Computed values

- cassiterite (SnO2), Hf_{Sn}, charge state 0: DFT (r2SCAN) (remark: such values missed their lab check, which had only other elements) initial-state Sn 3d BE shift vs. the perfect crystal (avg. of 2 atoms, 3.2 Å from defect center) 0.00 eV, initial-state Sn 3d BE shift vs. the perfect crystal (avg. of 3 atoms, 3.7 Å from defect center) -0.01 eV